Calculated properties

sapphire (Al2O3), vacancy on the oxygen sublattice complexed with substitutional gallium on the aluminum site, -1 charge state, S = 1/2, symmetry close to C1 | DD-PBE0 on HSE06 geometries | net spin on all the Al atoms: 0.40 electrons | net spin on all the Ga atoms: 0.30 electrons | net spin on all the O atoms: 0.31 electrons
AlN, substitutional lithium on the aluminum site complexed with substitutional germanium on the aluminum site, Q = 0, S = 1/2, point group ~Cs | hybrid DFT (HSE06) | net spin on all the Al atoms: 0.00 electrons | net spin on all the Ge atoms: 0.00 electrons | net spin on all the Li atoms: 0.02 electrons | net spin on all the N atoms: 0.98 electrons